Simulation summary

Crystal	Space group	Case	Theory	Remark	Result
gaseous Ta(NH2)2	-	name: diamidotantalum	binary-encounter-Bethe (BEB) theory on G0W0 levels//ωB97X-D3(BJ)	not checked against measurements	electron-impact ionization rate coefficient (Maxwellian electrons, kT = 2 eV) 2.4e-15 m³/s; electron-impact ionization rate coefficient (Maxwellian electrons, kT = 3 eV) 1e-14 m³/s; electron-impact ionization rate coefficient (Maxwellian electrons, kT = 5 eV) 3.8e-14 m³/s; electron-impact ionization rate coefficient (Maxwellian electrons, kT = 10 eV) 1.3e-13 m³/s
amorphous Al3O3N	-	one N2 molecule	transition-state theory on rev-vdW-DF2 on r2SCAN+rVV10 geometries	not checked against measurements; a learned potential made the glass; for the intact gas, which may also react with the glass; uncertain by an order of magnitude or more; a real film may be far more permeable; in some cells the gas is partly an ion, which semilocal DFT favours, or one of the path's saddles is unconfirmed, so the barrier may be too low, or a lower path may be missing	log10 of the permeability in mol/(m s Pa) (dilute gas, 25 °C, median over 5 cells) -100.5; log10 of the permeability in mol/(m s Pa) (dilute gas, 200 °C, median over 5 cells) -69.2; log10 of the permeability in mol/(m s Pa) (dilute gas, 400 °C, median over 5 cells) -53.3
one Br atom on free-standing graphene with a divacancy whose 4 rim atoms are replaced by N and O in turn	-	at the maximum of the minimum-energy path through the sheet	HSE06-D3(BJ) on r2SCAN+rVV10 geometries	bonds of the sheet break open	net spin moment 1 μB
CuAu-I ordered InGaAs2	P-4m2	C on As's site next to C on As's site, In and Ga in alternate (001) planes (the real alloy is mostly random), charge +2, C1 symmetry, local vibrational mode: the 2nd highest of 4 found about its light atoms	HSE06 at r2SCAN's lattice	-	harmonic wavenumber (64-site cell, one k-point) 427 cm-1
single Pb atom on a suspended 1T-PtSe2 monolayer containing a single Pt vacancy	-	-	HSE06+rVV10 on r2SCAN+rVV10 geometries	the same calculation in r2SCAN+rVV10 missed its lab check; the atom pulls one of the sheet's from its place	energy relative to the free atom (at the transition state for passing through) -2.70 eV; energy relative to an adatom on the pristine sheet (at the transition state for passing through) -1.15 eV
gallium zinc oxide (amorphous, 1 Ga per 1 Zn)	-	O atom (bonded to 1 Ga and 3 Zn at 1.94 to 2.05 Å), non-defective cell, melt-quench realization 6	HSE06 on r2SCAN geometries	such values missed their lab check; a learned potential made the glass	quadrupole coupling C_Q of ¹⁷O 1.63 MHz
Zr(C2H4)Cl3 adsorbed on Al-terminated D023-ZrAl3(110)	-	-	rev-vdW-DF2	-	shortest bond from adsorbate Zr to surface Al 2.87 Å; shortest bond from adsorbate Zr to surface Zr 3.00 Å; shortest bond from adsorbate C to surface Al 2.05 Å; shortest bond from adsorbate Cl to surface Al 2.41 Å; Zr-C bond length within the adsorbate 2.52 Å; C-C bond length within the adsorbate 1.54 Å
BN	F-43m	vacancy of B next to interstitial H, charge +1, spin 3/2, about C3v symmetry, nucleus: H with 1 N at 1.03 Å, part of the defect, 2.04 Å from the atom with the most spin	PBEsol on HSE06 geometries	a state with opposed spins is lower; not HSE06's ground state; not a gapped ground state in this method	isotropic ¹H hyperfine coupling a 2.67 MHz; axial ¹H hyperfine coupling b (A∥ = a + 2b) 1.69 MHz; net spin on the atom (in its Voronoi cell) 0.052 electrons
Hf	P63/mmc, hexagonal	vacancy-mediated migration of Fe, occupying the Hf lattice site, associated with a missing Hf atom	optB86b-vdW on r2SCAN geometries	the same calculation in r2SCAN missed its lab check on differences between solutes	activation energy of diffusion with equilibrium vacancies 2.93 eV; activation energy of diffusion at a fixed vacancy concentration 0.61 eV
adsorption structure of MoCl5 on bare, non-hydroxylated β-Si3N4(0001)	-	molecular adsorption, coverage 0.67 nm⁻²	r2SCAN+rVV10	partly dissociated, with a bond stretched by over 18%; the gap nearly closes, so it's sensitive to the cell and method; the surface is metastable, as it has a lower form; at best metastable, as a reacted form is lower in r2SCAN+rVV10	deformation energy of the surface 3.11 eV; deformation energy of the adsorbate 3.07 eV; interaction energy of the deformed adsorbate and surface -9.60 eV; nonlocal dispersion term of the adsorption energy -0.69 eV; zero-point energy change on adsorption 0.05 eV; highest harmonic wavenumber of the adsorbate 451 cm-1
a-In–Ga–Zn–O with cation ratio In:Ga:Zn = 3:1:1	-	In atom (bonded to 6 O; to 5 O without the defect; 3.73 Å from the defect) at an O vacancy (charge 0; the missing O was bonded to 2 In and 2 Zn; nearest metals Zn at 1.5 Å, In at 1.9 Å, In at 2.3 Å, Zn at 2.3 Å and Zn at 3.5 Å)	DFT-r2SCAN	not checked against measurements; a learned potential made the glass; it may ionize in a larger cell; with the core hole its sign may differ	initial-state In 1s binding-energy shift (relative to its element's mean in the defect-free film) 0.04 eV; initial-state In 1s binding-energy shift (relative to the same atom without the defect) 0.07 eV
PF2O* dissociation to PFO* + F* at the (0001) surface of cobalt	-	-	optB88-vdW//rev-vdW-DF2	the same calculation in rev-vdW-DF2 missed its lab check	activation barrier from the adsorbed reactant 0.96 eV